First-principles data

1. bare, unpassivated NiSi(010) (space group No. 62, Pnma setting, b shortest), surface Si atom (bonded to 4 Ni and Si, and to Cl of the adsorbate; 0.1 Å above the adsorbate-free surface's top heavy atom; one of 3 alike) beside reacted MoCl5 (split into Cl4Mo (on Ni and Si) and Cl (on Si)), θ = 0.89 nm⁻²: r2SCAN+rVV10 (remark: the thin slab distorts; the surface is metastable, as it has a lower form; other products may be lower) shortest bond length Si-Ni 2.27 Å, longest bond length Si-Ni 2.42 Å, bond length Si-Si 2.45 Å, bond length Si-Cl (to the adsorbate) 2.28 Å